Calculated properties

Within DFT (PBEsol), the In₂TeS (100) surface (Pmn2₁, orthorhombic) (8.4 Å film) is found to have an average nearest-neighbor distance ⟨d_NN⟩ of 2.641 Å, a film thickness t from the outermost nuclear positions of 7.457 Å and a shortest interatomic distance of 2.402 Å.
Within DFT (PBE), the NiAg₂Cu₂Al₅ (010) surface (Cm, monoclinic) (6.1 Å film) (remark: doubtful) is found to have a density of states within about 0.2 eV of the Fermi energy of 0.405 states/eV per atom.
Within DFT (PBE), Pb₂SeTe (R-3m, rhombohedral) (remark: doubtful: it includes the strain energy of another functional's geometry) is found to have a formation energy per atom of -0.5 eV/atom.
A neutral Hf vacancy defect (site 2 of 3) in Hf₃S₅Se (P3m1, trigonal) (36-atom cell, from the pure elements) was studied in MACE-MPA-0+D3(BJ) (machine-learned potential), where its E_f equals 8.6 eV.